Relaxed structures from a DFT study of these cases:
- an O vacancy with added H and F near the interface of monoclinic HfO2(001) on amorphous SiO2
- an O vacancy near the interface of monoclinic HfO2(001) on amorphous SiO2

They can include metastable forms and reference structures, such as a clean host or a free molecule. Learned potentials proposed many of the starting structures, and made any amorphous part.

A periodic cell (FHHf50O177Si39, charge +1, net moment 1 μB), relaxed in r2SCAN:
268
Lattice="11.4649 0 0 0.1224 11.5557 0 0 0 26.6217" pbc="T T T"
O 0.537 4.091 0.035
O 10.491 1.848 0.087
O 2.887 8.653 0.075
O 7.941 8.853 0.102
O 3.448 11.329 0.077
O 1.182 6.743 0.193
O 6.141 4.171 0.288
O 2.781 2.304 0.498
O 9.649 5.305 0.525
O 0.593 9.319 0.494
O 7.453 0.262 0.612
O 5.47 7.017 0.74
Hf 5.679 11.413 0.66
Hf 3.558 6.79 0.92
Hf 9.999 9.028 0.955
Hf 0.781 2.245 1.201
Hf 7.753 4.506 1.219
Hf 9.125 0.8 1.382
Hf 4.718 3.201 1.365
Hf 2.406 10.107 1.531
Hf 0.136 5.595 1.564
O 3.607 4.913 1.741
Hf 6.827 8.003 1.662
O 1.19 0.324 1.764
O 8.303 2.701 1.794
O 5.849 9.737 1.875
O 10.636 7.368 1.993
O 5.472 1.462 2.354
O 10.131 10.704 2.388
O 0.913 3.784 2.529
O 7.752 6.176 2.452
O 3.29 8.363 2.557
O 10.814 1.761 2.726
O 8.617 8.682 2.712
O 6.294 4.038 2.81
O 1.669 6.283 2.821
O 3.853 10.977 2.769
O 3.537 2.862 3.218
O 10.331 5.129 3.225
O 8.144 0.572 3.275
O 1.246 9.744 3.26
O 5.89 7.59 3.488
Hf 0.212 0.012 3.633
Hf 7.14 2.306 3.664
Hf 2.62 4.63 3.679
Hf 9.497 6.98 3.69
Hf 4.834 9.359 3.729
Hf 3.974 1.064 4.009
Hf 10.859 3.365 4.134
Hf 1.775 7.944 4.112
Hf 8.669 10.315 4.076
Hf 6.319 5.699 4.154
O 1.937 0.793 4.404
O 6.654 10.046 4.441
O 8.853 3.054 4.493
O 4.321 5.401 4.471
O 11.229 7.567 4.558
O 5.864 1.32 5.026
O 10.548 10.558 5.036
O 1.308 3.645 5.092
O 8.221 5.935 5.109
O 3.651 8.252 5.156
O 11.148 1.478 5.325
O 4.369 10.729 5.34
O 6.594 3.786 5.376
O 2.063 6.088 5.416
O 8.947 8.393 5.365
O 3.594 2.059 5.895
O 1.366 8.989 5.915
O 8.28 11.305 5.922
O 10.498 4.391 5.958
O 5.96 6.592 6.054
Hf 1.593 1.748 6.264
Hf 8.477 4.066 6.327
Hf 10.853 8.631 6.32
Hf 6.28 10.97 6.272
Hf 3.932 6.366 6.363
Hf 9.904 0.429 6.686
Hf 5.319 2.751 6.698
Hf 3.112 9.658 6.73
Hf 0.771 5.078 6.766
Hf 7.707 7.349 6.769
O 2.152 11.459 7.05
O 8.965 2.245 7.117
O 4.359 4.535 7.139
O 6.708 9.123 7.081
O 11.319 6.871 7.233
O 10.885 10.288 7.637
O 6.21 1.055 7.65
O 1.649 3.371 7.71
O 8.582 5.66 7.771
O 4.009 7.962 7.774
O 0.102 1.303 7.933
O 4.781 10.528 7.924
O 7.011 3.636 7.982
O 2.448 5.936 8.045
O 9.351 8.204 8.026
O 8.842 0.101 8.516
O 4.265 2.42 8.541
O 2.007 9.299 8.514
O 11.159 4.732 8.627
O 6.671 7.041 8.694
Hf 7.902 1.879 8.881
Hf 3.319 4.208 8.95
Hf 5.688 8.819 8.916
Hf 1.079 11.114 8.854
Hf 10.234 6.534 9.057
Hf 4.703 0.588 9.272
Hf 0.134 2.906 9.34
Hf 9.389 9.846 9.33
Hf 7.103 5.205 9.42
Hf 2.498 7.557 9.436
O 2.697 0.218 9.713
O 7.4 9.586 9.683
O 9.628 2.466 9.848
O 5.092 4.881 9.849
O 0.541 7.134 9.922
O 6.574 0.836 10.243
O 11.269 10.13 10.203
O 2.025 3.118 10.306
O 8.965 5.399 10.41
O 4.431 7.747 10.424
O 0.433 1.009 10.517
O 7.33 3.289 10.52
O 5.137 10.22 10.501
O 2.828 5.573 10.633
O 9.691 7.93 10.731
O 4.294 1.588 11.083
O 2.152 8.892 11.148
O 8.973 10.953 11.124
O 11.26 3.862 11.257
Hf 2.271 1.304 11.446
O 6.714 6.044 11.527
Hf 9.211 3.636 11.579
Hf 4.72 5.851 11.64
Hf 7.073 10.456 11.593
Hf 0.119 8.255 11.715
Hf 6.128 2.196 11.78
Hf 10.747 11.529 11.822
Hf 3.939 9.323 11.868
Hf 1.542 4.603 12.042
O 7.373 8.655 12.235
Hf 8.416 6.999 12.336
F 3.08 11.132 12.327
O 4.994 3.833 12.496
O 1.495 6.885 12.559
O 11.009 9.839 12.714
O 9.651 1.638 12.796
O 2.526 2.885 12.839
O 7.183 0.698 12.857
O 7.622 3.078 13.024
O 4.059 7.647 13.014
O 0.809 0.616 13.062
O 9.352 4.948 13.088
O 10.505 7.073 13.144
O 5.428 10.508 13.052
O 3.276 5.358 13.288
O 4.758 1.574 13.604
Si 8.253 1.708 13.636
Si 3.98 3.077 13.557
Si 2.73 6.857 13.603
H 8.359 10.172 13.588
O 0.477 4.798 13.662
Si 10.584 5.599 13.943
Si 5.058 0.036 14.239
O 1.655 9.827 14.222
O 8.127 7.001 14.326
Si 0.889 11.297 14.427
O 10.84 11.071 15.007
O 3.848 3.48 15.067
O 2.321 7.411 15.066
O 3.946 11.005 15.056
O 8.207 1.68 15.256
O 6.169 0.227 15.375
O 10.406 5.412 15.54
Si 1.628 8.812 15.514
O 8.974 9.189 15.541
O 1.574 0.441 15.662
Si 8.259 7.72 15.75
O 11.533 8.675 15.89
Si 10.383 9.834 15.978
Si 6.899 1.385 16.227
Si 2.932 11.138 16.295
O 5.993 2.733 16.393
O 6.791 7.882 16.379
Si 4.604 3.586 16.483
O 4.787 5.169 16.724
O 2.438 9.624 16.672
O 9.079 6.976 16.963
Si 10.284 5.905 17.078
O 3.465 0.349 17.537
O 3.552 2.998 17.544
O 0.199 6.61 17.547
O 10.301 10.4 17.468
O 4.596 7.719 17.618
O 7.211 0.794 17.694
Si 6.104 8.33 17.758
O 6.329 9.919 17.841
Si 4.232 6.156 17.895
O 2.654 5.997 18.097
O 10.033 4.749 18.225
Si 3.108 1.699 18.38
O 1.53 1.684 18.687
Si 7.049 11.085 18.704
Si 1.246 6.402 18.757
Si 10.099 10.61 19.05
O 5.027 5.659 19.21
O 6.681 7.706 19.154
O 8.497 10.682 19.329
O 10.752 0.401 19.472
O 1.405 7.758 19.603
O 4.01 1.725 19.698
Si 10.742 4.422 19.686
O 0.683 5.23 19.715
Si 0.411 1.491 19.852
O 10.792 9.389 19.864
O 5.974 11.375 19.871
O 11.063 2.872 19.957
Si 6.175 6.441 20.029
O 7.423 5.474 20.314
O 1.843 10.174 20.442
Si 0.77 8.948 20.469
Si 4.855 0.784 20.695
O 9.831 4.882 20.944
O 1.214 1.044 21.21
O 5.884 1.713 21.509
O 5.479 6.826 21.452
O 3.708 0.007 21.573
Si 8.357 5.03 21.557
Si 2.22 11.271 21.591
O 5.241 4.196 21.955
O 0.574 8.505 22.02
O 7.774 3.611 22.147
Si 6.273 3.012 22.363
Si 5.044 5.701 22.534
O 8.313 6.202 22.702
O 1.724 10.631 23.021
O 3.55 5.827 23.075
Si 0.759 9.345 23.39
O 6.003 5.826 23.834
O 6.071 2.495 23.896
O 10.783 9.811 23.939
Si 7.391 6.602 23.991
O 10.129 0.703 24.311
O 1.705 4.702 24.342
O 7.108 8.165 24.254
O 11.243 2.989 24.396
Si 3.221 5.184 24.533
O 8.282 10.412 24.484
O 3.535 1.434 24.571
O 1.345 8.408 24.574
O 10.699 5.502 24.745
Si 9.811 10.767 24.784
Si 4.811 2.439 24.884
O 4.132 3.894 24.924
Si 0.332 4.366 25.045
Si 11.092 1.617 25.185
O 8.131 6.023 25.323
Si 7.274 9.418 25.282
O 1.126 1.074 25.659
O 3.459 6.235 25.682
O 5.941 10.205 25.704
Si 9.681 6.216 25.77
Si 2.761 1.099 25.958
O 10.137 7.727 25.995
Si 1.387 8.224 26.172
O 5.217 1.835 26.358
O 9.976 10.774 26.406

A periodic cell (FHHf50O177Si39, charge +2), relaxed in HSE06:
268
Lattice="11.4649 0 0 0.1224 11.5557 0 0 0 26.6217" pbc="T T T"
O 10.518 1.846 0.109
O 0.535 4.09 0.059
O 2.93 8.644 0.112
O 7.981 8.835 0.079
O 3.481 11.341 0.083
O 1.217 6.75 0.246
O 6.225 4.144 0.298
O 2.837 2.319 0.5
O 9.668 5.339 0.492
O 0.642 9.332 0.521
O 7.502 0.294 0.591
Hf 5.746 11.419 0.605
O 5.501 7.031 0.769
Hf 3.593 6.795 0.982
Hf 10.047 9.034 0.958
Hf 0.824 2.259 1.201
Hf 7.816 4.516 1.239
Hf 4.773 3.198 1.334
Hf 9.167 0.808 1.389
Hf 2.461 10.127 1.544
Hf 0.165 5.604 1.57
Hf 6.871 8.027 1.651
O 1.247 0.342 1.776
O 8.375 2.721 1.831
O 3.694 4.913 1.784
O 5.904 9.771 1.877
O 10.686 7.382 2.014
O 5.526 1.492 2.339
O 10.183 10.727 2.41
O 0.963 3.808 2.536
O 7.8 6.209 2.452
O 3.343 8.397 2.589
O 10.876 1.781 2.727
O 8.669 8.708 2.716
O 6.372 4.062 2.823
O 1.74 6.299 2.817
O 3.902 10.997 2.789
O 3.593 2.873 3.211
O 10.352 5.137 3.21
O 8.178 0.583 3.263
O 1.297 9.768 3.27
O 5.948 7.625 3.484
Hf 0.274 0.034 3.629
Hf 7.209 2.329 3.658
Hf 2.698 4.645 3.666
Hf 9.556 7.007 3.691
Hf 4.906 9.393 3.726
Hf 4.036 1.091 4.002
Hf 10.922 3.386 4.126
Hf 6.382 5.734 4.142
Hf 1.832 7.968 4.114
Hf 8.737 10.346 4.08
O 2.002 0.829 4.406
O 8.923 3.033 4.547
O 4.387 5.437 4.48
O 6.731 10.068 4.47
O 11.29 7.587 4.584
O 5.924 1.364 5.034
O 1.363 3.678 5.091
O 8.275 5.977 5.101
O 10.61 10.592 5.055
O 3.712 8.294 5.164
O 11.214 1.509 5.308
O 4.453 10.762 5.347
O 6.675 3.83 5.381
O 2.135 6.126 5.409
O 9.028 8.439 5.38
O 3.669 2.106 5.898
O 10.566 4.475 5.915
O 1.442 9.028 5.918
O 8.354 11.412 5.905
O 6.03 6.668 6.035
Hf 1.666 1.793 6.233
Hf 8.562 4.116 6.313
Hf 4.007 6.434 6.336
Hf 10.935 8.694 6.322
Hf 6.365 11.038 6.262
Hf 9.982 0.485 6.692
Hf 5.394 2.811 6.688
Hf 0.834 5.133 6.736
Hf 3.19 9.709 6.723
Hf 7.767 7.419 6.751
O 2.225 11.498 7.03
O 4.443 4.6 7.124
O 6.831 9.219 7.118
O 9.158 2.36 7.26
O 11.427 6.943 7.271
O 10.961 10.356 7.643
O 6.325 1.135 7.675
O 1.714 3.442 7.699
O 8.644 5.744 7.726
O 4.089 8.025 7.776
O 0.184 1.367 7.873
O 4.887 10.6 7.923
O 7.113 3.686 7.963
O 2.519 6.002 8.028
O 9.447 8.26 8.077
O 8.898 0.139 8.523
O 4.37 2.507 8.549
O 2.089 9.347 8.521
O 11.174 4.767 8.569
O 6.733 7.123 8.65
Hf 1.175 11.166 8.82
Hf 7.993 1.925 8.908
Hf 3.421 4.299 8.912
Hf 5.775 8.901 8.907
Hf 10.343 6.607 9.046
Hf 4.816 0.667 9.267
Hf 0.228 2.957 9.275
Hf 7.202 5.287 9.326
Hf 2.58 7.605 9.423
Hf 9.459 9.902 9.384
O 2.841 0.293 9.655
O 5.204 5.017 9.798
O 7.474 9.582 9.794
O 0.603 7.191 10.024
O 9.731 2.221 10.213
O 2.073 3.238 10.238
O 11.317 10.257 10.224
O 6.692 0.932 10.28
O 0.618 1.088 10.314
O 9.049 5.468 10.288
O 4.491 7.87 10.409
O 7.438 3.429 10.489
O 5.216 10.309 10.523
O 2.942 5.655 10.592
O 9.809 8.041 10.872
O 4.439 1.654 11.089
O 11.306 4.015 11.14
O 2.189 8.901 11.141
O 9.026 11.029 11.162
Hf 2.416 1.456 11.35
Hf 9.281 3.871 11.509
Hf 4.879 6 11.55
O 6.859 6.288 11.514
Hf 10.603 0.431 11.6
Hf 7.109 10.566 11.623
Hf 6.262 2.299 11.813
Hf 0.251 8.338 11.763
Hf 3.952 9.458 11.86
Hf 1.597 4.683 11.957
F 2.79 11.132 12.232
O 5.268 4.056 12.433
O 1.608 6.832 12.543
Hf 8.454 7.216 12.516
O 7.512 8.922 12.529
O 0.768 1.407 12.651
O 2.744 3.086 12.707
O 11.283 10.34 12.68
O 7.168 0.691 12.94
O 7.966 2.974 12.941
O 9.42 5.146 13.044
O 4.091 7.744 12.985
O 5.224 10.727 13.068
O 3.479 5.363 13.216
O 9.759 1.182 13.306
O 10.61 7.234 13.29
Si 4.12 3.486 13.494
H 0.761 1.587 13.593
O 4.986 1.943 13.551
O 0.511 4.821 13.59
Si 2.862 6.828 13.573
Si 8.294 1.594 13.767
Si 10.676 5.683 13.958
O 1.24 9.053 14.067
Si 4.895 0.378 14.152
Si 0.202 10.335 14.238
O 8.074 6.975 14.45
O 3.369 0.326 14.653
O 3.921 3.677 15.047
O 2.522 7.133 15.121
O 10.352 9.998 15.071
O 1.035 11.452 15.057
O 7.954 1.708 15.342
O 5.817 0.306 15.459
O 10.531 5.427 15.546
Si 1.79 8.513 15.533
Si 2.511 11.269 15.757
Si 8.081 7.163 16.044
O 2.794 9.681 15.994
Si 6.664 1.399 16.316
O 0.477 8.46 16.442
O 6.634 7.645 16.522
O 9.196 8.246 16.513
Si 10.463 9.188 16.48
O 5.803 2.748 16.599
Si 4.426 3.615 16.573
O 8.498 5.865 16.945
O 4.578 5.158 16.984
O 2.548 0.438 17.145
Si 10.05 5.434 17.112
O 3.241 2.952 17.436
O 4.333 7.752 17.604
O 7.051 0.726 17.72
O 10.469 10.229 17.678
O 11.061 6.481 17.838
Si 5.868 8.29 17.779
O 6.187 9.867 17.774
O 2.272 6.104 17.975
Si 3.881 6.227 17.987
O 10.13 4.144 18.117
Si 2.723 1.638 18.209
Si 6.939 10.983 18.686
Si 0.893 6.318 18.805
O 1.273 1.832 18.854
O 6.366 7.754 19.225
Si 10.012 10.535 19.198
O 3.847 1.261 19.273
O 8.397 10.564 19.253
O 4.52 5.879 19.425
O 10.588 0.367 19.593
Si 10.628 4.201 19.701
O 0.556 5.039 19.731
O 1.085 7.652 19.662
O 5.95 11.247 19.93
Si 0.244 1.432 20.041
Si 5.848 6.508 20.105
O 7.063 5.464 20.224
O 10.605 9.377 20.154
O 10.884 2.766 20.362
Si 4.697 0.683 20.512
O 1.727 10.033 20.488
Si 0.609 8.852 20.598
O 9.542 4.912 20.656
O 5.534 1.87 21.198
O 1.114 0.897 21.303
Si 8.113 5.007 21.368
O 3.74 11.506 21.491
O 5.369 6.921 21.594
Si 2.159 11.143 21.604
O 7.585 3.558 21.931
O 5.098 4.28 22.005
O 0.537 8.378 22.14
Si 6.075 3.006 22.192
O 8.174 6.143 22.547
Si 4.973 5.763 22.647
O 1.764 10.51 23.057
O 3.496 5.895 23.215
Si 0.779 9.264 23.462
O 5.963 2.352 23.685
O 5.987 5.854 23.902
Si 7.404 6.595 23.913
O 10.83 9.783 24.016
O 7.172 8.165 24.198
O 10.176 0.685 24.327
O 11.184 3.003 24.427
O 1.766 4.534 24.398
O 8.327 10.411 24.485
O 3.51 1.419 24.558
Si 3.236 5.121 24.613
O 1.387 8.347 24.633
O 10.816 5.555 24.748
Si 4.821 2.383 24.807
Si 9.848 10.761 24.809
O 4.226 3.868 24.912
Si 0.352 4.346 25.063
Si 11.102 1.623 25.206
O 8.236 6.032 25.188
Si 7.322 9.393 25.25
O 1.147 1.126 25.697
Si 9.74 6.24 25.731
O 5.993 10.18 25.686
O 3.448 6.119 25.806
Si 2.788 1.111 25.969
O 10.192 7.741 26.015
Si 1.429 8.218 26.224
O 5.264 1.812 26.285
O 10.001 10.78 26.433

A periodic cell (FHHf50O177Si39, charge +2), relaxed in HSE06:
268
Lattice="11.4649 0 0 0.1224 11.5557 0 0 0 26.6217" pbc="T T T"
O 10.495 1.846 0.115
O 0.517 4.091 0.062
O 2.894 8.653 0.104
O 7.951 8.844 0.097
O 3.45 11.339 0.095
O 1.197 6.747 0.244
O 6.171 4.154 0.311
O 2.795 2.313 0.518
O 9.64 5.326 0.52
O 0.606 9.323 0.521
O 7.465 0.282 0.619
Hf 5.705 11.416 0.632
O 5.478 7.025 0.766
Hf 3.567 6.797 0.947
Hf 10.013 9.032 0.964
Hf 0.792 2.255 1.212
Hf 7.77 4.513 1.242
Hf 9.135 0.806 1.398
Hf 4.731 3.204 1.366
Hf 2.417 10.121 1.545
Hf 0.133 5.602 1.577
Hf 6.837 8.021 1.662
O 1.202 0.334 1.786
O 8.326 2.713 1.83
O 3.632 4.921 1.775
O 5.86 9.757 1.886
O 10.647 7.377 2.022
O 5.484 1.485 2.368
O 10.142 10.719 2.416
O 0.92 3.801 2.546
O 7.761 6.197 2.467
O 3.297 8.383 2.583
O 10.838 1.773 2.748
O 8.63 8.697 2.726
O 6.323 4.056 2.831
O 1.68 6.292 2.838
O 3.86 10.989 2.793
O 3.551 2.875 3.226
O 10.326 5.135 3.232
O 8.15 0.58 3.283
O 1.257 9.76 3.278
O 5.905 7.613 3.492
Hf 0.234 0.024 3.642
Hf 7.164 2.319 3.664
Hf 2.643 4.643 3.676
Hf 9.512 6.994 3.699
Hf 4.854 9.377 3.728
Hf 3.99 1.082 4.01
Hf 10.877 3.38 4.142
Hf 1.783 7.957 4.116
Hf 8.694 10.333 4.085
Hf 6.336 5.724 4.154
O 1.954 0.825 4.418
O 8.875 3.05 4.535
O 4.339 5.431 4.485
O 6.68 10.057 4.467
O 11.242 7.577 4.591
O 5.879 1.348 5.042
O 1.318 3.669 5.104
O 8.23 5.963 5.123
O 10.564 10.581 5.061
O 3.66 8.28 5.168
O 11.171 1.499 5.352
O 6.623 3.817 5.388
O 2.084 6.112 5.423
O 8.975 8.419 5.392
O 4.398 10.747 5.351
O 3.618 2.085 5.905
O 1.387 9.008 5.926
O 8.306 11.362 5.923
O 10.518 4.441 5.954
O 5.98 6.648 6.051
Hf 1.62 1.781 6.259
Hf 8.508 4.1 6.323
Hf 3.955 6.416 6.344
Hf 10.881 8.665 6.331
Hf 6.313 11.007 6.261
Hf 9.927 0.457 6.702
Hf 5.344 2.792 6.687
Hf 3.128 9.694 6.724
Hf 0.788 5.116 6.757
Hf 7.721 7.392 6.772
O 2.147 11.477 7.041
O 4.387 4.579 7.127
O 6.763 9.184 7.127
O 9.045 2.301 7.19
O 11.355 6.916 7.281
O 6.251 1.101 7.664
O 1.661 3.418 7.71
O 10.904 10.325 7.656
O 8.597 5.715 7.768
O 4.026 8.01 7.787
O 4.819 10.569 7.923
O 0.129 1.331 7.971
O 7.057 3.67 7.985
O 2.471 5.982 8.037
O 9.378 8.238 8.081
O 8.841 0.117 8.538
O 4.312 2.477 8.534
O 2.025 9.338 8.524
O 11.161 4.762 8.626
O 6.684 7.093 8.685
Hf 1.106 11.139 8.847
Hf 7.944 1.919 8.895
Hf 3.367 4.271 8.913
Hf 5.706 8.864 8.918
Hf 10.269 6.575 9.076
Hf 4.779 0.635 9.228
Hf 0.148 2.95 9.328
Hf 7.152 5.259 9.386
Hf 2.517 7.588 9.43
Hf 9.387 9.875 9.365
O 2.752 0.319 9.633
O 5.138 4.966 9.822
O 7.403 9.59 9.786
O 9.673 2.378 9.984
O 0.554 7.174 10.008
O 11.242 10.24 10.218
O 6.619 0.891 10.268
O 2.047 3.208 10.267
O 9.004 5.416 10.363
O 4.429 7.83 10.43
O 7.375 3.362 10.521
O 5.128 10.277 10.525
O 0.527 1.089 10.569
O 2.87 5.637 10.604
O 9.749 7.999 10.838
O 4.367 1.663 11.028
O 2.14 8.916 11.134
O 11.277 3.906 11.238
O 8.983 10.978 11.199
Hf 2.425 1.427 11.324
O 6.766 6.2 11.521
Hf 9.226 3.735 11.583
Hf 4.776 5.938 11.588
Hf 7.042 10.526 11.631
Hf 10.573 0.207 11.723
Hf 6.174 2.274 11.794
Hf 0.176 8.311 11.767
Hf 3.894 9.395 11.885
Hf 1.545 4.676 11.986
F 2.848 11.177 12.25
O 5.051 3.948 12.425
O 1.532 6.872 12.549
Hf 8.401 7.125 12.467
O 7.475 8.85 12.466
O 11.338 10.167 12.707
O 2.548 2.951 12.797
O 7.2 0.736 12.889
O 9.655 1.699 12.901
O 7.659 3.14 13.035
O 4.047 7.673 12.993
O 5.287 10.657 13.049
O 9.414 5.079 13.055
O 3.327 5.33 13.241
O 10.554 7.212 13.28
O 0.601 0.694 13.35
O 4.83 1.782 13.526
Si 3.99 3.301 13.519
O 0.497 4.84 13.629
Si 2.771 6.822 13.599
Si 8.226 1.763 13.692
H 0.589 1.454 13.945
Si 10.636 5.673 13.973
O 1.608 9.442 14.12
Si 4.923 0.241 14.195
Si 0.537 10.755 14.249
O 8.023 6.896 14.394
O 3.621 11.522 14.838
O 10.54 10.516 14.957
O 3.851 3.556 15.06
O 2.404 7.202 15.113
O 8.082 1.711 15.296
O 5.983 0.283 15.388
O 10.479 5.411 15.554
Si 1.789 8.641 15.555
O 1.24 11.459 15.623
Si 8.121 7.36 15.931
O 9.118 8.628 16.021
Si 2.734 11.135 16.131
O 0.322 8.578 16.188
Si 10.432 9.502 16.219
Si 6.774 1.391 16.268
O 6.66 7.754 16.444
O 2.814 9.532 16.418
O 5.883 2.735 16.493
Si 4.494 3.589 16.539
O 4.659 5.155 16.85
O 8.666 6.28 17.028
Si 10.126 5.606 17.137
O 3.134 0.36 17.412
O 3.373 2.967 17.504
O 10.368 10.317 17.582
O 7.126 0.734 17.687
O 4.444 7.706 17.66
O 11.288 6.548 17.754
Si 5.961 8.284 17.79
O 6.248 9.866 17.827
O 2.425 6.039 18.026
Si 4.027 6.165 17.96
O 10.083 4.343 18.178
Si 2.925 1.667 18.343
Si 6.983 11.019 18.695
O 1.378 1.713 18.761
Si 1.039 6.335 18.804
Si 10.042 10.55 19.138
O 6.521 7.68 19.191
O 4.749 5.717 19.331
O 8.429 10.615 19.306
O 10.661 0.348 19.574
O 3.916 1.587 19.587
Si 10.686 4.26 19.72
O 0.617 5.085 19.732
O 1.236 7.664 19.671
O 5.935 11.321 19.877
Si 0.33 1.417 19.968
O 10.684 9.348 20.01
Si 6 6.428 20.068
O 10.982 2.772 20.223
O 7.23 5.42 20.279
O 1.779 10.063 20.485
Si 4.778 0.732 20.644
Si 0.672 8.87 20.553
O 9.683 4.884 20.819
O 1.187 0.932 21.265
O 5.747 1.74 21.431
Si 8.23 5.001 21.479
O 5.413 6.843 21.524
O 3.796 11.488 21.545
Si 2.2 11.165 21.611
O 5.175 4.208 22.009
O 7.693 3.572 22.081
O 0.522 8.427 22.103
Si 6.193 2.989 22.323
Si 5.002 5.709 22.598
O 8.23 6.171 22.625
O 3.514 5.835 23.144
O 1.748 10.54 23.055
Si 0.756 9.291 23.442
O 6.033 2.43 23.848
O 5.981 5.844 23.879
Si 7.386 6.601 23.953
O 10.804 9.8 24.003
O 7.133 8.168 24.231
O 10.144 0.696 24.337
O 11.196 2.998 24.428
O 1.725 4.613 24.39
O 8.298 10.412 24.495
O 3.519 1.432 24.585
Si 3.218 5.15 24.582
O 1.347 8.361 24.62
O 10.748 5.532 24.762
Si 9.821 10.766 24.81
Si 4.809 2.416 24.875
O 4.167 3.883 24.952
Si 0.328 4.356 25.068
Si 11.086 1.623 25.211
O 8.173 6.035 25.259
Si 7.291 9.404 25.27
O 1.127 1.113 25.697
O 3.441 6.189 25.741
O 5.962 10.192 25.704
Si 9.696 6.229 25.759
Si 2.766 1.111 25.98
O 10.158 7.729 26.027
Si 1.395 8.218 26.212
O 5.22 1.823 26.352
O 9.973 10.779 26.435
